DFT results

## Co3NaO6 (Cm, monoclinic)
r²SCAN+U results
atomic volume: 11.4 A^3/atom